EAM (force field) predicts that tetragonal Pt8Fe (I4/mmm) has a shear modulus (VRH average) of 72.92 GPa, a Hill-averaged Young's modulus of 201.6 GPa, an elastic stiffness c11 of 391.5 GPa, an elastic stiffness c12 of 208.6 GPa, an elastic stiffness c13 of 251.6 GPa and an elastic stiffness c33 of 359.1 GPa. DFT (r2SCAN) gives tetragonal SnGeTe2 (P4/mmm) a cell volume per atom of 30 Å³/atom. LDA+SOC predicts that hexagonal Zn6Sc2Ca (P6/mmm) has a mean density of states in a window of roughly ±0.2 eV centred on EF of 0.631 states/eV per atom. hybrid DFT (HSE06) gives monoclinic Zn3Hg3S2Se4 (Cm) a heat of formation of -0.6 eV/atom.